According to vdW-DF3-opt2, Al2ScB3N6 [No. 157] (remark: doubtful) has a directionally averaged hole effective mass (harmonic mean) of 2.213 m₀.
According to DFT-PBEsol, In2SrP2 [No. 166] (remark: doubtful: the gap is so narrow that the bands may be inverted) has a directionally averaged hole effective mass (harmonic mean) of 0.068 m₀.
At the r2SCAN+SOC level, BaAgCuS2 [Cmme] shows a directionally averaged hole effective mass (harmonic mean) of 0.694 m₀.
At the hybrid DFT (HSE06) level, AuK2Cs3As2 [No. 166] (remark: doubtful) shows a directionally averaged hole effective mass (harmonic mean) of 1.052 m₀.
According to MGGAC, Mo2SSe2Te [No. 12] has a directionally averaged hole effective mass (harmonic mean) of 1.230 m₀.
According to DFT (r2SCAN), Zr7HfN8O4 [No. 44] (remark: doubtful) has a directionally averaged hole effective mass (harmonic mean) of 0.618 m₀.
At the r2SCAN+D3(BJ) level, As2OSeS [C2/m] shows a directionally averaged hole effective mass (harmonic mean) of 0.618 m₀.
At the hybrid DFT (HSE06) level, HgZn3S3Se [No. 38] shows a directionally averaged hole effective mass (harmonic mean) of 0.354 m₀.
At the DFT-PBEsol level, TaYN2O [No. 46] shows a directionally averaged hole effective mass (harmonic mean) of 1.584 m₀.
According to DFT (r2SCAN), δ-Zr3Y4O12 has a directionally averaged hole effective mass (harmonic mean) of 1.130 m₀.
At the DFT (LDA) level, CaSbO4 [No. 2] (remark: doubtful) shows a directionally averaged hole effective mass (harmonic mean) of 8.463 m₀.
According to DFT (r2SCAN), Al2BP2As [I-4m2] has a directionally averaged hole effective mass (harmonic mean) of 0.302 m₀.
At the DFT (r2SCAN) level, Sc2SbAsO8 [P-1] shows a directionally averaged hole effective mass (harmonic mean) of 1.996 m₀, a median ħω of optical transitions of 8.980 eV and a mixing enthalpy with respect to P21/c ScSbO4 and P21/c ScAsO4 of 7.712 meV atom⁻¹.
According to DFT (r2SCAN), BiSrCs [No. 129] has a directionally averaged hole effective mass (harmonic mean) of 1.060 m₀.
According to hybrid DFT (HSE06), ScLiNaSbS4 [No. 10] has a directionally averaged hole effective mass (harmonic mean) of 0.320 m₀ and a mixing enthalpy with respect to P2/m Na2ScSbS4 and P2/m Li2ScSbS4 of 0.044 meV atom⁻¹.
At the r2SCAN+D3(BJ) level, HfZrCl8 [P2] (remark: doubtful) shows a directionally averaged hole effective mass (harmonic mean) of 1.944 m₀.